Computed values

r²SCAN+U gives orthorhombic CaVO3 (Pnma) a formation enthalpy of -2.94 eV atom⁻¹. r²SCAN with HSE06 band edges gives Se on As's site in Mg3As2 (Ia-3) (site 24d at 0.27 0 0.25, in the growth that favours it most) a defect formation energy E^f for a mid-gap Fermi level of -0.12 eV. r²SCAN gives the (001) facet of triclinic Pr2SiO4(CN2) (P-1, #2) (terminated by ON over Pr, from the bulk band edges) (remark: 4f levels left out) an EA of 1.28 eV. HSE predicts that orthorhombic molybdenum difluoride dioxide (Cmcm, #63) has a calculated electronic band gap of a single layer of 4.30 eV. HSE gives a S atom occupying a N lattice site in hexagonal Sr3Co(CN)3 (P6_3/m, #176) an E(-2/-1) - E_VBM of 1.25 eV and an E_CBM - E(-2/-1) of 0.44 eV. r²SCAN+rVV10 with HSE06 band edges predicts that a S atom occupying an O lattice site in beta-tellurium dioxide (Pbca, #61) (on the 8c site with fractional coordinates (0.21, 0.08, 0.67)) (remark: further charges may be stable) has a no-phonon line energy for electron trapping by the defect in charge state +2 of 2.13 eV, an E_rel (e⁻ capture at q = +2) of 1.14 eV, a mean phonon energy ħω for electron capture at q = +2 of 46 meV, a classical barrier for electron capture by multiphonon emission at a center of charge +2 of 0.21 eV, a peak photon energy emitted if electron capture by the +2 charge state is radiative of 0.99 eV and a FWHM at 300 K of the luminescence from electron capture by a centre of charge +2 of 0.64 eV. HSE gives interstitial F next to interstitial O in diamond-cubic Ge (Fd-3m) a binding energy Eb (positive means attraction) for (F_i-O_i)• formed from F_i• + O_i× of 0.56 eV and a binding energy Eb (positive means attraction) for (F_i-O_i)′ formed from F_i′ + O_i× of 0.43 eV. HSE gives the rhombohedral Sr6Rh5O15(21-31) surface (R32, #155) (terminated by Sr over SrO, a half-occupied layer of O, O, Rh, O (out of SrO), O, RhO (out of RhO2) and SrO, from the bulk band edges) an ionization energy of 4.10 eV. r²SCAN gives an isolated Bi impurity in B2 HfRh (remark: it replaces Hf; with a chemical potential of -0.45 eV for the replaced atom) a heat of solution with respect to the pure elemental solute of 0.80 eV. r²SCAN+rVV10 predicts that the monoclinic Sb2AsSe(201) surface (Cm, #8) (terminated by Sb over Sb and As) has a workfunction of 4.21 eV. r²SCAN+rVV10 with HSE06 band edges predicts that a vacancy on the Cd sublattice in rhombohedral CdGaSbS (R3m, #160) (in the growth limit that most favours this defect) has a defect formation energy at the valence band maximum (q = 0) of 2.00 eV, a defect formation energy at the valence band maximum (q = -1) of 2.03 eV and a defect formation energy at the valence band maximum (q = -2) of 2.15 eV. r²SCAN predicts that the monoclinic ScGaO3(001) surface (C2/c, #15) (terminated by 3 O over Ga, from the bulk band edges) has an EA of 2.70 eV.